Calculated properties

Within r2SCAN+SOC, the (110) surface of Pd2Au3CuSn6 (C2/m) (12.3 Å film) (remark: doubtful: it includes the strain energy of another functional's geometry) is found to have a γ_surf of 0.88 J/m².